Calculated properties

| Crystal | Case | Method | Remark | ⁵⁵Mn isotropic hyperfine coupling constant [MHz] | Uniaxial hyperfine parameter b of manganese-55 (defined by A∥ = a + 2b) [MHz] |
|---|---|---|---|---|---|
| GaN | Sc–Mn defect pair (Sc_Ga–Mn_Ga), charge -1, spin 5/2, about Cs symmetry, nucleus: Mn with 4 N at 2.06 to 2.08 Å, part of the defect and with the most spin | r2SCAN on HSE06 geometries | transition-metal guests' couplings missed their lab check; the orbital term is left out, and may be large | -73.8 | -0.51 |